Calculated properties

Q: What does r2SCAN+rVV10 give for InHgTlCl2 in P21/m?
A: The energy offset between the first and second valence bands is 0.50 eV.

Q: What does r2SCAN+rVV10 give for LiKBr2 in Cmcm?
A: The energy offset between the first and second valence bands is 0.10 eV.

Q: What does r2SCAN+rVV10 give for C6H4Cl2N2O2 in P21/c?
A: The energy offset between the first and second valence bands is 0.00 eV.

Task: estimate the r2SCAN+rVV10 result for C18H42N4O4 in P-1.
Answer: energy offset between the first and second valence bands 0.05 eV

Q: What does r2SCAN give for Sr2VO7P in Cm?
A: The energy offset between the first and second valence bands is 0.20 eV.

Task: estimate the r2SCAN+rVV10 result for CeLiCsSe3 in P21/m.
Answer: energy offset between the first and second valence bands 0.12 eV

Q: What does r2SCAN+rVV10 give for C15H15F3N4O2 in P-1?
A: The energy offset between the first and second valence bands is 0.04 eV.

Q: What does r2SCAN give for ZnKRbH4 in Cmcm?
A: The energy offset between the first and second valence bands is 0.53 eV.

Q: What does r2SCAN give for Y2Hf2O5S2 in I4/mmm?
A: The energy offset between the first and second valence bands is 0.00 eV.

Task: estimate the r2SCAN result for BiRhO3 in Pnma.
Answer: energy offset between the first and second valence bands 0.00 eV

Task: estimate the r2SCAN result for TiCdSiO5 in C2/c.
Answer: energy offset between the first and second valence bands 0.06 eV

Q: What does r2SCAN+rVV10 give for C21H13ClO in P-1?
A: The energy offset between the first and second valence bands is 0.07 eV.